r²SCAN, with a core hole run on Hf3N [P6322], element: Hf finished: mean Hf 4f7/2 binding energy with a core hole = 14.07 eV, range of the Hf 4f7/2 binding energies over the sites = 0.00 eV